DFT results

[r²SCAN+rVV10] triclinic C13H18N2O4 (P-1, #2): energy above hull = 209 meV/atom, cohesive energy = 4.67 eV/atom, density = 1.42 g/cm³